{"compound": "hcp Os", "system": "under 5 GPa pressure", "method": "DFT-r2SCAN", "density of states within about 0.2 eV of the Fermi level [states/eV per atom]": 0.560, "mean Fermi velocity [10⁵ m/s]": 8.332, "melting point [K]": 3383, "expt.": "Os (hexagonal, P63/mmc) at ambient pressure: melting point = 3000 °C, or 3273 K"}
{"compound": "RhAl3", "space_group": "R-3m, No. 166", "method": "DFT-r2SCAN", "density of states within about 0.2 eV of the Fermi level [states/eV per atom]": 0.432, "mean Fermi velocity [10⁵ m/s]": 6.271}
{"compound": "ε-Fe", "system": "+3% [11-20] uniaxial strain, lateral dimensions fixed", "method": "AM05", "remark": "doubtful", "density of states within about 0.2 eV of the Fermi level [states/eV per atom]": 1.295, "mean Fermi velocity [10⁵ m/s]": 3.479}
{"compound": "TaW", "space_group": "Cmmm, No. 65", "system": "(001)-plane biaxial strain: -1.2%", "method": "DFT-PBEsol", "density of states within about 0.2 eV of the Fermi level [states/eV per atom]": 0.695, "mean Fermi velocity [10⁵ m/s]": 6.787, "energy relative to the unstrained cell [meV/atom]": 4.864, "mean in-plane stress, positive in tension [GPa]": -4.141}
{"compound": "AuAgAl", "space_group": "R3m, No. 160", "system": "under +2.4% shear between [0001] and [11-20]", "method": "WC", "density of states within about 0.2 eV of the Fermi level [states/eV per atom]": 0.251, "mean Fermi velocity [10⁵ m/s]": 10.48}
{"compound": "B2 CoAl", "space_group": "Pm-3m, No. 221", "method": "AM05", "density of states within about 0.2 eV of the Fermi level [states/eV per atom]": 0.396}
{"compound": "PtNi3Ge2Si2", "space_group": "Pm, No. 6", "system": "(100)-plane biaxial strain: +0.5%", "method": "DFT-PBE", "density of states within about 0.2 eV of the Fermi level [states/eV per atom]": 0.340, "energy relative to the unstrained cell [meV/atom]": 0.377, "mean in-plane stress, positive in tension [GPa]": 1.022}
{"compound": "LiMgGa2Ge2", "space_group": "P3m1, No. 156", "system": "under +6.75% shear between [0001] and [1-100]", "method": "DFT-r2SCAN", "density of states within about 0.2 eV of the Fermi level [states/eV per atom]": 0.270}
{"compound": "Ta3Mo2C5", "space_group": "Immm", "method": "DFT (LDA)", "density of states within about 0.2 eV of the Fermi level [states/eV per atom]": 0.454}
{"compound": "Rh4Ti3Al", "space_group": "Im-3m, No. 229", "method": "LAK", "density of states within about 0.2 eV of the Fermi level [states/eV per atom]": 1.198}
{"compound": "B2 ZrRu", "method": "WC", "density of states within about 0.2 eV of the Fermi level [states/eV per atom]": 0.303, "mean Fermi velocity [10⁵ m/s]": 6.015, "Drude plasma energy (mean over directions) [eV]": 4.724, "resistivity times mean free path, ρλ (mean over directions) [10⁻¹⁶ Ω m²]": 16.89}
{"compound": "HfTe2", "space_group": "P-3m1, No. 164", "system": "uniaxial [0001] strain of +2.4%", "method": "rev-vdW-DF2", "density of states within about 0.2 eV of the Fermi level [states/eV per atom]": 0.244, "mean Fermi velocity [10⁵ m/s]": 4.361, "energy relative to the unstrained cell [meV/atom]": 1.552, "uniaxial stress, positive in tension [GPa]": 0.645}
{"compound": "HfZr3C3N", "space_group": "R3m, No. 160", "system": "+2.4% equibiaxial strain in (0001), other strain components zero", "method": "MS2", "density of states within about 0.2 eV of the Fermi level [states/eV per atom]": 0.151}
{"compound": "TiWIr3Ni3", "space_group": "Pmm2, No. 25", "method": "rSCAN", "density of states within about 0.2 eV of the Fermi level [states/eV per atom]": 0.549}
{"compound": "Hg2TeS", "space_group": "P4/mmm, No. 123", "system": "keeping the Pb2TeS lattice", "method": "DFT-r2SCAN", "density of states within about 0.2 eV of the Fermi level [states/eV per atom]": 0.624, "mean Fermi velocity [10⁵ m/s]": 4.667}
{"compound": "zincblende TaC", "system": "under +6.75% shear between [001] and [110]", "method": "DFT-PBEsol", "density of states within about 0.2 eV of the Fermi level [states/eV per atom]": 0.373, "mean Fermi velocity [10⁵ m/s]": 6.743, "energy relative to the unstrained cell [meV/atom]": 17.40, "shear stress [GPa]": 5.902}